{"formula": "amorphous InGaO_x (In/Ga = 2/1)", "case": "O atom (neighbours Ga at 1.88 Å (which has 4 O), In at 2.22 Å (5 O), In at 2.26 Å (5 O); 3.93 Å from the defect) at an O vacancy holding one H (charge +1; as H on metal; the missing O was bonded to 4 In; nearest metals In at 2.0 Å, In at 2.3 Å, In at 2.4 Å, In at 2.5 Å and In at 3.3 Å)", "xc": "DFT-r2SCAN", "remark": "not checked against measurements; a learned potential made the glass; includes a lasting rearrangement of the glass; without the cell's charged background, about 0.2 eV higher per unit of positive charge; with the core hole its sign may differ", "initial-state O 1s core-level binding energy shift relative to the O average in the defect-free film [eV]": -0.12, "initial-state O 1s core-level binding energy shift relative to the same atom in the defect-free structure [eV]": -0.43}